SnBi3Sb6 (R3m, #160) / r2SCAN+rVV10 / total magnetic moment per atom: 0.00 Bohr magnetons per atom
Zn2CoMn9N12 (P-3m1, #164) / r2SCAN / total magnetic moment per atom: 0.45 Bohr magnetons per atom